Calculations on the reaction B-O + H2 → B-H + H-O of one molecule with one B-O bond in BPSG with an atomic ratio B:P:Si = 3:2:14 (modeled as Si28B6P4O75) (attack on B in one BO3 unit, breaking a representative 1.35 Å bond to the O that bridges 1 B and 1 Si at 149°) with r2SCAN+rVV10 (remark: this method missed its lab check on reaction energies; the glass is a bond-switching model; the attacked bond doesn't fully break) yield a ΔrE relative to the infinitely separated molecule and glass, negative if exoergic of 0.72 eV. Calculations on Cu in an interstitial position in cobalt disilicide (space group Fm-3m, no. 225) with r2SCAN + defect scattering theory (remark: not checked against measurements) yield a specific residual resistivity (dilute limit) of 7.66 μΩ cm per at.%. With PBEsol ΔSCF on r2SCAN+rVV10 geometries, we obtain for an Al atom (in CH3Al; bonded to C, and to O and 2 Ru of the surface) of reacted AlHMe2 (split into CH4Al (on O and Ru) and CH3 (on Ru)) on Ru(0001) slab with an ordered (2×2) overlayer of O adatoms in threefold hcp positions (¼ monolayer) (coverage 0.99 × 10¹⁴ cm⁻²) (remark: not checked against measurements; other products may be lower) a core-level Al 2p3/2 binding-energy shift (relative to Al bonded to H and 2 C in gaseous AlHMe2, after adding the adsorbate-free surface's work function) of -1.43 eV. With r2SCAN+rVV10, we obtain for tetrakis(dimethylamido)hafnium adsorbed on a full inhibitor layer of acetic acid (bound by AcOH + OH* → C2H3O2* + H2O; 3.4 per nm²), less one molecule per cell, on amorphous WO3 with 4.1 OH per nm² (a model of tungsten's native oxide) (1.46 nm² cell) (remark: not checked against measurements; one patch of a glass that a learned potential made) an E_ads of the molecule (negative = bound) of -1.60 eV. With ωB97M-V//ωB97X-D3(BJ), we obtain for gas-phase dissociative attachment (e + MoBr2(CO)2 → CO + MoBr2(CO)⁻) (remark: not checked against measurements) a thermochemical threshold Eth(0 K) of -0.93 eV. Calculations on the reaction [C4H9S]* + Ru(tmm)(CO)3 → [C4H9S]Ru(tmm)(CO)2* + CO (Ru(tmm)(CO)3 = tricarbonyl(trimethylenemethane)ruthenium) at a full inhibitor layer of butanethiol (bound by BuSH + OH* → C4H9S* + H2O; 5.2 per nm²) on amorphous InGaZnO4 with 6.9 OH per nm² (1.16 nm² cell, gas at 10 Pa) with transition-state theory on HSE06-D3(BJ)//r2SCAN+rVV10 (remark: not checked against measurements; a higher saddle may lie on the way; from a constrained structure, not a true saddle; one patch of a glass that a learned potential made; the slab has a lower form; with estimated vibrations) yield an Arrhenius activation energy of the surface reaction starting from the adsorbed state at 250 °C of 3.17 eV, a log10 of the surface reaction rate constant relative to the adsorbed state, k in s⁻¹, T = 250 °C of -17.7, a log10(k_rev/s⁻¹) at 250 °C of 11.4 and a lg of the reactive collision probability at the surface at 250 °C of -31.2. With PBE0-D3(BJ)/SMD//B3LYP-D4 with no outer waters, we obtain for the aqueous conversion of [Zr(O2)2(H2O)4] (distorted dodecahedral, singlet, ligand bound by 4 O) to [Zr(HO2)(O2)(OH)(H2O)3] (dodecahedral, singlet, ligand bound by 3 O and 1 OH, protonated at coordinated O) (balanced by liquid water; ligand, in any protonation state: peroxide) (remark: not checked against measurements) a standard ΔG at 25 °C of 2.2 kJ mol⁻¹. With RPBE ΔSCF on r2SCAN+rVV10 geometries, we obtain for a Mo atom (bonded to 2 O and 2 Cl, and to 2 Cu of the surface) of intact adsorbed MoO2Cl2 on uncovered (111) face of copper (coverage 1.14 × 10¹⁴ cm⁻²) (remark: not checked against measurements; partly dissociated, with a bond stretched by over 18%; at best metastable, as a reacted form is lower; less sure for a transition metal in a compound) a vacuum-referenced Mo 3d5/2 binding-energy shift (work function of the adsorbate-free surface added) vs. gas-phase MoO2Cl2 (Mo bonded to 2 O and 2 Cl) of -5.15 eV. Calculations on diffusion of interstitial As in rutile tin dioxide (space group P4_2/mnm, no. 136) (path: the lowest for long-range travel, charge +3) with PBEsol (remark: depends on the cell's size; a rival form or path lies close; not checked against measurements) yield a lowest eigenvalue of the saddle-point elastic dipole tensor relative to the orientation-averaged ground state (positive for lattice expansion) of -19.6 eV, an intermediate principal component of the activation elastic dipole, saddle point minus orientation-averaged ground state (positive if it expands the crystal) of 8.8 eV and a maximum eigenvalue of the elastic dipole difference P_saddle − ⟨Pgs⟩, with ⟨ ⟩ the average over orientations (positive = expansive) of 18.4 eV. Calculations on 2H-WS2:V (P63/mmc, [V] = 7.7×10²⁰ cm⁻³, 4.17% of W sites) (layered bulk, neutral dopants in a periodic supercell, undoped r2SCAN+rVV10 lattice parameters, without SOC) with TASK on r2SCAN+rVV10 geometries (remark: the same calculation in HSE06 missed its lab check) yield a calculated band gap change of the undoped host at the same hole concentration in a jellium background of 0.005 eV, an optical mass m_opt with the acceptors replaced by host atoms and jellium at the same hole count of 0.761 m_0 and an unscreened intraband plasma energy ħω_p of the undoped host cell charged with an equal number of holes in jellium of 1.18 eV. Calculations on the reaction O-H* + HfCp(NMe2)3 → O-Hf(C5H5)(NMe2)2* + HNMe2 (HfCp(NMe2)3 = (cyclopentadienyl)tris(dimethylamido)hafnium) at a full inhibitor layer of benzenethiol (bound by PhSH + OH* → C6H5S* + H2O; 4.2 per nm²) on amorphous HfO2 with 6.7 OH per 100 Å² of surface (simulation cell cross-section 1.19 nm²) with HSE06-D3(BJ)//r2SCAN+rVV10 (remark: not checked against measurements; a higher saddle may lie on the way; a surface atom is drawn up, over an unknown barrier; an unconfirmed saddle; one patch of a glass that a learned potential made) yield an ETS relative to the separated reactants of 2.51 eV, an activation barrier relative to the adsorbed state of 3.40 eV and a shift of the transition-state energy by the inhibitor, inhibited less uninhibited surface, each at its best site of 4.26 eV. Calculations on Sb ad-cluster of 6 atoms on W(110) (lowest-energy geometry found, no chemical reaction with the support) with r2SCAN+rVV10 (remark: this method missed its lab check; a larger cell may hold a lower, longer shape) yield a dissociation energy into adsorbed 4-atom and 2-atom clusters of -0.04 eV.